Calculated properties

| Crystal | System | Method | Remark | O 1s BE (vs. E_vac of the adsorbate-free surface, one-point calibration to experiment) [eV] | O 1s binding energy shift relative to the substrate peak [eV] |
|---|---|---|---|---|---|
| amorphous SiO2 with 4.1 OH per nm² | surface O atom (bonded to Si, and to C of the adsorbate; 2.2 Å below the adsorbate-free surface's top heavy atom) beside reacted benzaldehyde (inserted into a surface Si-O bond), coverage 0.69 per nm² | HSE06 ΔSCF on r²SCAN+rVV10 geometries | its lab check passed, but had no case like this; one small patch, and a learned potential made the glass; the surface is metastable, as it has a lower form; other products may be lower | 538.11 | -0.06 |